Simulation summary

| Compound | Space group | Functional | Remark | Total magnetic moment per atom [μ_B/atom] |
|---|---|---|---|---|
| Al8SiO14 | Pmc21 | r2SCAN+rVV10 | - | 0.00 |
| CuPt-type PdAg | - | r²SCAN | - | 0.00 |
| HfGeTe3 | Pnma | r²SCAN | - | 0.00 |
| SnTe | Pnma | r2SCAN+rVV10 | - | 0.00 |
| Sb2OSe2 | P4/nmm | rev-vdW-DF2 | - | 0.00 |
| tetragonal RbNaTa$_{2}$O$_{6}$ | No. 123 | r2SCAN+rVV10 | - | 0.00 |
| In2GeSe | I-42d | HSEsol | - | 0.00 |
| orthorhombic Fe$_{14}$CoGe | No. 65 | r²SCAN | - | 2.41 |
| stannite Cu2CdSiTe4 | I-42m | r2SCAN+rVV10 | - | 0.00 |
| tetragonal Mn$_{4}$Fe$_{2}$Ga$_{3}$ | No. 139 | r²SCAN | - | 0.51 |
| triclinic Ag$_{2}$HgSiSe$_{2}$S$_{2}$ | No. 1 | r2SCAN+rVV10 | - | 0.00 |
| monoclinic Ag$_{5}$SbS$_{4}$ | No. 9 | HSEsol | - | 0.00 |
| orthorhombic Rh$_{2}$SnSb | No. 26 | r2SCAN+rVV10 | - | 0.00 |
| hexagonal Ti$_{6}$Sn$_{2}$P | No. 189 | r²SCAN | - | 0.00 |
| monoclinic Sc$_{3}$AsTe$_{2}$ | No. 15 | r²SCAN | - | 0.00 |
| triclinic Y$_{2}$CuGe$_{4}$O$_{12}$ | No. 2 | HSE06 | the magnetic order is undecided | 0.05 |
| rhombohedral NiTi$_{3}$S$_{6}$ | No. 148 | r²SCAN | - | 0.03 |
| tetragonal PbTi$_{2}$SnO$_{6}$ | No. 123 | r²SCAN | - | 0.00 |
| Bi2NiO6 | P42/mnm | r²SCAN | - | 0.00 |
| monoclinic Ge$_{3}$AsP$_{2}$ | No. 12 | r2SCAN+D4 | - | 0.00 |
| orthorhombic Sc$_{3}$FeC$_{4}$ | No. 71 | r²SCAN | - | 0.06 |
| tetragonal AgCd$_{2}$AlS$_{4}$ | No. 121 | r2SCANh | - | 0.00 |
| CaZnOS | P63mc | HSE06 | - | 0.00 |
| trigonal Ba$_{2}$TeI$_{2}$ | No. 164 | r2SCAN+rVV10 | - | 0.00 |
| orthorhombic Zr$_{3}$GaC | No. 63 | r²SCAN | - | 0.00 |
| orthorhombic MnVO$_{4}$ | No. 74 | r²SCAN | - | 0.00 |
| LaZnC | C2/m | r²SCAN | - | 0.00 |
| cubic Sc$_{4}$ZnIn$_{3}$ | No. 229 | r²SCAN | - | 0.00 |
| tetragonal SrCdBiH | No. 129 | r2SCAN+rVV10 | - | 0.00 |
| monoclinic Sr$_{2}$Bi$_{2}$O$_{2}$S$_{3}$ | No. 12 | r2SCAN+rVV10 | - | 0.00 |
| tetragonal Cu$_{2}$WSe$_{4}$ | No. 121 | r2SCAN+rVV10 | - | 0.00 |
| orthorhombic BaB$_{4}$S$_{7}$ | No. 31 | r2SCAN+rVV10 | - | 0.00 |